First-principles data

isolated slab of 4 cation layers cleaved from bulk rutile TiO$_{2}$ (P42/mnm) along the (110) plane, (2×1) surface cell of 38 Å², 4 HF adsorbed per side | r²SCAN+rVV10 (remark: not checked against measurements) | mean effective coordination number CN_eff for cation plane 1 from the top surface and its counterpart from the bottom surface: 5.8 | mean effective coordination number CN_eff for cation plane 2 from the top surface and its counterpart from the bottom surface: 5.9